First-principles data

compound  system  theory  remark  oxygen-17 quadrupolar coupling C_Q [MHz]  asymmetry parameter of the nuclear quadrupole interaction
amorphous In-Ga oxide (In:Ga = 1:5)  O atom (neighbours Ga at 1.75 Å (which has 4 O), Ga at 1.76 Å (4 O); 1.56 Å from the defect) at an O vacancy (charge +2; the missing O was bonded to 2 Ga; nearest metals Ga at 2.7 Å, Ga at 2.7 Å, Ga at 2.9 Å, Ga at 2.9 Å and Ga at 3.4 Å)  HSE06 on r2SCAN geometries  such values missed their lab check; a learned potential made the glass; includes a lasting rearrangement of the glass  5.13  0.62